At the r2SCAN meta-GGA level, V3Al2S6 [P-31c] shows a bulk modulus of 93 GPa.